Relaxed structures from a DFT study of CH3F adsorbed on bare monoclinic HfO2(-111)

They can include metastable forms and reference structures, such as a clean host or a free molecule. Learned potentials proposed many of the starting structures, and made any amorphous part.

A slab (CFH3Hf36O72), relaxed in r2SCAN+rVV10 with the first 36 atoms held:
113
Lattice="11.8704 0 0 -4.9449 11.0328 0 0 0 26" pbc="T T F"
O 7.925 3.174 5
O 2.319 6.852 5
O -3.286 10.529 5
O 10.59 0.415 5.448
O 4.985 4.093 5.448
O -0.62 7.771 5.448
O 4.385 0.5 5.553
O -1.22 4.177 5.553
O 5.045 7.855 5.553
O 8.164 0.628 5.949
Hf 9.442 2.306 5.904
O 2.559 4.306 5.949
Hf 3.837 5.984 5.904
O -3.046 7.983 5.949
Hf -1.768 9.662 5.904
O 1.771 1.988 6.135
O 8.036 5.665 6.135
O 2.431 9.343 6.135
Hf 3.791 2.556 6.16
Hf -1.815 6.234 6.16
Hf 4.451 9.911 6.16
Hf 6.25 0.095 6.445
Hf 0.579 0.316 6.425
Hf 0.645 3.773 6.445
Hf 6.844 3.994 6.425
Hf 6.91 7.45 6.445
Hf 1.239 7.671 6.425
O 5.826 2.099 6.943
O 0.221 5.776 6.943
O 6.486 9.454 6.943
O -0.571 2.208 7.154
O 5.695 5.886 7.154
O 0.089 9.564 7.154
O 8.513 3.061 7.492
O 2.908 6.738 7.492
O -2.697 10.416 7.492
O 3.734 2.894 8.136
O -1.868 6.565 8.131
O 4.398 10.251 8.129
O 6.633 0.183 8.498
O 1.037 3.857 8.5
O 7.297 7.534 8.495
O 0.228 0.264 8.735
O 6.491 3.942 8.731
O 0.885 7.614 8.735
Hf 5.476 2.031 9.046
Hf -0.114 5.696 9.033
Hf 6.146 9.378 9.031
O 4.213 0.429 9.205
O -1.39 4.108 9.196
O 4.874 7.787 9.195
Hf -0.283 2.242 9.273
Hf 5.977 5.915 9.27
Hf 0.374 9.594 9.271
Hf 8.54 3.537 9.496
Hf 2.932 7.216 9.497
Hf -2.672 10.891 9.5
O 9.646 1.671 9.577
O 4.037 5.352 9.576
O -1.57 9.022 9.567
Hf 8.369 0.078 9.737
Hf -2.837 7.431 9.738
Hf 2.781 3.749 9.765
O 8.024 5.514 10.045
O 2.422 9.196 10.033
O 1.762 1.838 10.056
O 7.225 1.922 10.273
O 1.618 5.59 10.286
O -3.994 9.267 10.275
O -1.089 6.559 10.646
O 5.174 10.239 10.643
O 4.52 2.892 10.664
O -0.263 2.725 11.282
O 6.002 6.396 11.279
O 0.391 10.05 11.281
O 8.821 3.575 11.619
O 3.212 7.259 11.613
O -2.394 10.904 11.61
O 8.029 0.002 11.827
O -3.18 7.355 11.828
O 2.44 3.683 11.867
Hf 1.404 1.778 12.346
Hf 7.6 2.007 12.322
Hf 7.674 5.457 12.333
Hf 2 5.692 12.335
Hf 2.064 9.143 12.346
Hf -3.606 9.354 12.327
O 0.212 0.112 12.634
Hf -1.146 6.899 12.615
O 0.874 7.47 12.647
Hf 5.118 10.581 12.611
Hf 4.456 3.209 12.689
O 6.487 3.79 12.651
O 5.688 1.457 12.793
O 0.085 5.153 12.843
O 6.35 8.832 12.834
Hf -1.191 3.473 12.869
Hf 5.064 7.16 12.854
Hf -0.538 10.82 12.863
O 9.465 1.603 13.224
O 3.854 5.331 13.247
O -1.746 8.948 13.23
O 3.251 1.636 13.311
O -2.347 5.363 13.331
O 3.925 9.042 13.327
O 0.321 2.599 13.775
O 6.589 6.286 13.772
O 0.986 9.961 13.774
F 4.793 3.207 14.973
H 5.91 4.903 15.224
C 5.275 4.256 15.826
H 4.395 4.778 16.191
H 5.809 3.755 16.629

A slab (CFH3Hf36O72), relaxed in r2SCAN+rVV10 with the first 36 atoms held:
113
Lattice="11.8704 0 0 -4.9449 11.0328 0 0 0 26" pbc="T T F"
O 7.925 3.174 5
O 2.319 6.852 5
O -3.286 10.529 5
O 10.59 0.415 5.448
O 4.985 4.093 5.448
O -0.62 7.771 5.448
O 4.385 0.5 5.553
O -1.22 4.177 5.553
O 5.045 7.855 5.553
O 8.164 0.628 5.949
Hf 9.442 2.306 5.904
O 2.559 4.306 5.949
Hf 3.837 5.984 5.904
O -3.046 7.983 5.949
Hf -1.768 9.662 5.904
O 1.771 1.988 6.135
O 8.036 5.665 6.135
O 2.431 9.343 6.135
Hf 3.791 2.556 6.16
Hf -1.815 6.234 6.16
Hf 4.451 9.911 6.16
Hf 6.25 0.095 6.445
Hf 0.579 0.316 6.425
Hf 0.645 3.773 6.445
Hf 6.844 3.994 6.425
Hf 6.91 7.45 6.445
Hf 1.239 7.671 6.425
O 5.826 2.099 6.943
O 0.221 5.776 6.943
O 6.486 9.454 6.943
O -0.571 2.208 7.154
O 5.695 5.886 7.154
O 0.089 9.564 7.154
O 8.513 3.061 7.492
O 2.908 6.738 7.492
O -2.697 10.416 7.492
O 3.734 2.894 8.136
O -1.868 6.564 8.131
O 4.398 10.25 8.129
O 6.633 0.183 8.498
O 1.037 3.857 8.5
O 7.297 7.534 8.495
O 0.228 0.264 8.735
O 6.491 3.942 8.731
O 0.885 7.614 8.735
Hf 5.476 2.031 9.046
Hf -0.114 5.696 9.033
Hf 6.146 9.378 9.031
O 4.213 0.429 9.205
O -1.39 4.108 9.196
O 4.874 7.787 9.195
Hf -0.283 2.242 9.273
Hf 5.976 5.915 9.27
Hf 0.374 9.594 9.271
Hf 8.54 3.537 9.496
Hf 2.932 7.216 9.497
Hf -2.672 10.891 9.5
O 9.646 1.671 9.577
O 4.037 5.352 9.575
O -1.57 9.022 9.567
Hf 8.369 0.078 9.737
Hf -2.837 7.431 9.738
Hf 2.781 3.749 9.765
O 8.024 5.514 10.045
O 2.422 9.196 10.034
O 1.762 1.838 10.057
O 7.225 1.922 10.273
O 1.618 5.59 10.286
O -3.994 9.267 10.275
O -1.089 6.56 10.646
O 5.174 10.239 10.643
O 4.521 2.892 10.664
O -0.263 2.725 11.282
O 6.002 6.395 11.279
O 0.391 10.049 11.281
O 8.821 3.575 11.619
O 3.212 7.259 11.613
O -2.394 10.904 11.61
O 8.029 0.001 11.827
O -3.18 7.355 11.828
O 2.44 3.683 11.868
Hf 1.404 1.778 12.346
Hf 7.6 2.007 12.322
Hf 7.674 5.457 12.333
Hf 2 5.692 12.336
Hf 2.064 9.143 12.346
Hf -3.606 9.354 12.327
O 0.212 0.112 12.634
Hf -1.146 6.898 12.615
O 0.874 7.469 12.648
Hf 5.118 10.58 12.611
Hf 4.455 3.208 12.69
O 6.487 3.79 12.653
O 5.688 1.456 12.791
O 0.085 5.153 12.842
O 6.35 8.832 12.833
Hf -1.191 3.473 12.869
Hf 5.064 7.16 12.854
Hf -0.538 10.82 12.863
O 9.465 1.602 13.224
O 3.854 5.331 13.247
O -1.746 8.948 13.23
O 3.251 1.636 13.311
O -2.347 5.363 13.331
O 3.925 9.042 13.327
O 0.321 2.599 13.775
O 6.589 6.287 13.772
O 0.986 9.961 13.774
F 4.791 3.203 14.973
H 5.916 4.897 15.21
C 5.307 4.236 15.825
H 4.443 4.748 16.238
H 5.875 3.722 16.595

A slab (CFH3Hf36O72), relaxed in r2SCAN+rVV10 with the first 36 atoms held:
113
Lattice="11.8704 0 0 -4.9449 11.0328 0 0 0 26" pbc="T T F"
O 7.925 3.174 5
O 2.319 6.852 5
O -3.286 10.529 5
O 10.59 0.415 5.448
O 4.985 4.093 5.448
O -0.62 7.771 5.448
O 4.385 0.5 5.553
O -1.22 4.177 5.553
O 5.045 7.855 5.553
O 8.164 0.628 5.949
Hf 9.442 2.306 5.904
O 2.559 4.306 5.949
Hf 3.837 5.984 5.904
O -3.046 7.983 5.949
Hf -1.768 9.662 5.904
O 1.771 1.988 6.135
O 8.036 5.665 6.135
O 2.431 9.343 6.135
Hf 3.791 2.556 6.16
Hf -1.815 6.234 6.16
Hf 4.451 9.911 6.16
Hf 6.25 0.095 6.445
Hf 0.579 0.316 6.425
Hf 0.645 3.773 6.445
Hf 6.844 3.994 6.425
Hf 6.91 7.45 6.445
Hf 1.239 7.671 6.425
O 5.826 2.099 6.943
O 0.221 5.776 6.943
O 6.486 9.454 6.943
O -0.571 2.208 7.154
O 5.695 5.886 7.154
O 0.089 9.564 7.154
O 8.513 3.061 7.492
O 2.908 6.738 7.492
O -2.697 10.416 7.492
O 3.74 2.9 8.124
O -1.867 6.574 8.13
O 4.396 10.258 8.133
O 6.642 0.181 8.498
O 1.027 3.861 8.494
O 7.299 7.537 8.496
O 0.224 0.263 8.733
O 6.491 3.94 8.737
O 0.888 7.621 8.732
Hf 5.496 2.02 9.034
Hf -0.121 5.7 9.032
Hf 6.143 9.382 9.031
O 4.216 0.427 9.182
O -1.396 4.109 9.199
O 4.871 7.787 9.176
Hf -0.287 2.241 9.272
Hf 5.979 5.92 9.272
Hf 0.376 9.597 9.274
Hf 8.533 3.527 9.508
Hf 2.935 7.223 9.5
Hf -2.669 10.897 9.497
O 9.647 1.671 9.585
O 4.045 5.349 9.594
O -1.564 9.026 9.58
Hf 2.763 3.756 9.727
Hf -2.837 7.438 9.738
Hf 8.367 0.086 9.756
O 1.763 1.839 10.033
O 8.031 5.513 10.043
O 2.425 9.197 10.051
O 7.221 1.919 10.292
O 1.617 5.603 10.273
O -3.988 9.277 10.277
O 4.484 2.853 10.62
O -1.087 6.561 10.644
O 5.171 10.232 10.646
O -0.238 2.748 11.274
O 6.032 6.465 11.266
O 0.407 10.091 11.28
O 8.831 3.571 11.643
O 3.232 7.252 11.62
O -2.371 10.93 11.614
O 8.027 0.019 11.849
O 2.43 3.69 11.82
O -3.169 7.363 11.828
Hf 1.421 1.788 12.34
Hf 7.689 5.465 12.31
Hf 2.01 5.691 12.323
Hf -3.59 9.364 12.327
Hf 7.622 2.019 12.39
Hf 2.079 9.152 12.352
O 6.441 3.827 12.464
O 0.234 0.115 12.611
Hf 4.455 3.234 12.574
Hf -1.135 6.905 12.613
O 0.885 7.48 12.629
Hf 5.139 10.585 12.612
O 5.689 1.5 12.844
O 0.102 5.164 12.845
Hf -1.171 3.473 12.866
Hf 5.089 7.16 12.863
O 6.382 8.829 12.878
Hf -0.524 10.842 12.864
O 9.565 1.57 13.161
O 3.872 5.282 13.224
O -1.73 8.964 13.225
O 3.268 1.691 13.328
O -2.332 5.369 13.322
O 3.938 9.04 13.325
O 0.349 2.607 13.772
O 6.585 6.229 13.769
O 0.994 9.975 13.777
F 7.651 2.656 14.656
H 6.419 4.241 15.042
H 5.739 2.577 15.343
C 6.598 3.241 15.435
H 6.968 3.26 16.456
